Task: estimate the r²SCAN result for Y3Rh2Ge4 in C2/m.
Answer: average imaginary part of the interband relative permittivity (800–2500 nm) 31

Q: What does r2SCAN+rVV10 give for monoclinic Nb2 Pt1 S6 in C2/m, no. 12?
A: The average imaginary part of the interband relative permittivity (800–2500 nm) is 3.1.

Q: What does r²SCAN give for Nb6Rh5Ir in Immm?
A: The average imaginary part of the interband relative permittivity (800–2500 nm) is 24.

Task: estimate the r²SCAN result for orthorhombic Ca1 Ge3 Sr1 in Cmcm, no. 63.
Answer: average imaginary part of the interband relative permittivity (800–2500 nm) 17

Task: estimate the r²SCAN result for YMg3Cu2 in P63/mmc.
Answer: average imaginary part of the interband relative permittivity (800–2500 nm) 44

Q: What does r²SCAN give for tetragonal In3 Sc2 Zr1 in P4/mmm, no. 123?
A: The average imaginary part of the interband relative permittivity (800–2500 nm) is 24.

Q: What does r²SCAN give for trigonal Cu3 Mg1 Sc2 in P-3m1, no. 164?
A: The average imaginary part of the interband relative permittivity (800–2500 nm) is 28.

Q: What does r²SCAN give for hexagonal As1 Sc6 Sn2 in P-62m, no. 189?
A: The average imaginary part of the interband relative permittivity (800–2500 nm) is 23.